Calculated properties

When interstitial H atom in the vicinity of the a-Al2O3/a-InGa3Zn2O8 interface (5.7 Å inside a-Al2O3 from interface 2, coordinated by 1 O (q = +1) or 2 Al (q = -1)) is calculated with HISS (remark: one site in one model; a metastable level in HSE06; its depth differs with its charge; the same calculation in HSE06 missed its lab check), the (0/-1) charge transition level above the a-InGa3Zn2O8 VBM is 2.80 eV.

When oxygen vacancy with incorporated nitrogen near the interface between amorphous HfO2 and the amorphous InGa3Zn2O8 beneath it (at a depth of 5.8 Å in amorphous HfO2 from interface 1) is calculated with HSE06 (remark: one site in one model; includes a wider rearrangement of the stack; this method missed its lab check), the (+4/+2) charge transition level above the a-InGa3Zn2O8 VBM is 2.41 eV and the (+2/-1) charge transition level above the a-InGa3Zn2O8 VBM is 2.66 eV.